Simulation summary

AsCa2CdSb (Cmc21), (100)-oriented surface, film thickness 4.4 Å by r2SCAN → surface energy 0.72 J/m2
V2WTa2C5 (vanadium tungsten tantalum carbide) (R3m), neutral vacancy on the C sublattice (v_C) (site 3 of 5), 40-atom supercell, referenced to the pure elements by SevenNet-0 (machine-learned potential) (remark: doubtful: the cells may differ in a second way, such as a distortion that only some of them made, so their differences needn't come from the stated change) → formation energy 0.27 eV
Hf2Sn2S7Se (Pm), Al substituting for Sn (next to 4 S and 2 Se), 1 in 4 by HSE06+D3(BJ) (remark: doubtful: it includes the strain energy of another functional's geometry) → substitution energy -0.52 eV
Al2NP (Cm), (010) surface, 8.7 Å film by r2SCAN → electron affinity 3.86 eV
Sc3Pd2Ga4 intermetallic (P-6) by r2SCAN → density of states within about 0.4 eV of the Fermi level 0.359 states/eV per atom
Cd3Mg2S4Te (I-4m2), Ga atom occupying a Cd lattice site (GaCd) (next to 4 S), substituted fraction x = 1/15 by MACE-MPA-0 (machine-learned potential) → substitution energy 0.43 eV
Ta2WMoS8 (tantalum tungsten molybdenum sulfide) (P3m1), Cl atom occupying a S lattice site (ClS) (site 6 of 8), substituted fraction x = 1/32 by r²SCAN+D3(BJ) (remark: doubtful: the cells may differ in a second way, such as a distortion that only some of them made, so their differences needn't come from the stated change) → density of states within about 0.4 eV of the Fermi level 0.349 states/eV per atom
CaLaBi6 intermetallic (P4/mmm), neutral vacancy on the Bi sublattice (VBi) (next to 8 Bi, 2 Ca and 2 La), 32-atom supercell, referenced to the pure elements by PBEsol (remark: doubtful) → formation energy 0.63 eV
V3WRh8 intermetallic (C2/m) by SOGGA11 (remark: doubtful: it includes the strain energy of another functional's geometry) → energy of mixing from WRh2 and VRh2 in the I4/mmm structure -3.290 meV/atom
Ba5I6S3Sr (Cm) by HSE06+D3 (remark: doubtful) → electron effective mass 0.88 m_e
TaNbRu3 intermetallic (Cmcm) by r2SCAN → density 12.24 g/cm³, mean distance to the nearest neighbour 2.621 Å, lattice constant a 4.490 Å, lattice constant b 15.53 Å, lattice constant c 4.491 Å, mean distance from Ta to its 8 nearest neighbours 2.686 Å
BaZrWN4 (barium zirconium tungsten nitride) (P21/m), neutral vacancy on the Zr sublattice (VZr), 28 atoms per supercell by MS-PBEl → net spin moment of the cell 2 μB, largest spin moment on one atom 0.421 μB
Ti5AuIn4 intermetallic (P4/mmm), neutral vacancy on the In sublattice (VIn) (site 1 of 2), 40-atom supercell, referenced to the pure elements by PBEsol → formation energy 2.54 eV
ScRu2P2 (scandium ruthenium phosphide) (I4/mmm), neutral vacancy on the Ru sublattice (VRu), 25-atom supercell, referenced to the pure elements by r²SCAN+SOC (remark: doubtful: it includes the strain energy of another functional's geometry) → formation energy 1.54 eV
OSrTeZn (Cmc21), (100)-oriented surface, film thickness 6.4 Å by r²SCAN+rVV10 → ionization potential 5.05 eV
YLu2Ni3In3 intermetallic (Amm2) by r2SCAN → density 9.130 g/cm³, mean distance to the nearest neighbour 2.749 Å, lattice constant a 3.703 Å, lattice constant b 12.79 Å, lattice constant c 7.367 Å, mean distance from Y to its 11 nearest neighbours 3.080 Å
ZrRuIrAl (F-43m) by revTPSS → computed smallest direct gap 0.215 eV
MoPt2S4SeTe (P1) by HSE06 → computed band gap 0.67 eV
Ti3Ni intermetallic (Cmcm), (001)-oriented surface, film thickness 4.1 Å by HSE06 → work function 3.88 eV
HfVBr6 (hafnium vanadium bromide) (P-31m) by PBEsol+DMFT → largest lasting moment of a d shell in the paramagnet 2.936 μB, largest instantaneous moment of a d shell 3.060 μB
CaZn2GaAl intermetallic (I-4m2), (100)-oriented surface, film thickness 8.1 Å by LDA → computed band gap 0.00 eV
Nb4WGe3 (niobium tungsten germanide) (C2/c), neutral vacancy on the W sublattice (VW), 32 atoms per supercell by PBEsol → density of states within about 0.4 eV of the Fermi level 0.598 states/eV per atom
PdNi2Si3 (palladium nickel silicide) (P4mm), Al atom occupying a Si lattice site (AlSi) (site 1 of 6), substituted fraction x = 1/24 by MS-B86bl (remark: doubtful: it includes the strain energy of another functional's geometry) → substitution energy -0.84 eV
TlBr (P63/mmc), Zn substituting for Tl, 1 in 18 by TPSSh → computed widest gap near the Fermi level 1.377 eV, computed gap between filled and empty levels 0.919 eV, net spin moment of the cell 1 μB, largest spin moment on one atom 0.193 μB [experiment: undoped TlBr (phase not stated): band gap = 2.66 eV (single crystal, 4.2 K, indirect)]